bromellite (BeO)
functional: PBEsol
formation energy from the elements: -2.85 eV per atom
measured: formation enthalpy = -610.9 kJ/mol (298 K)

ScTi6V (space group P-6m2)
functional: PET-OMAD-S (machine-learned potential)
formation energy from the elements: 0.11 eV per atom

SnSi4Ge5 (space group Imm2)
functional: MACE-MPA-0 (machine-learned potential)
formation energy from the elements: 0.05 eV per atom

Si2CGe (space group P3m1)
functional: PET-OMat-S (machine-learned potential)
formation energy from the elements: 0.32 eV per atom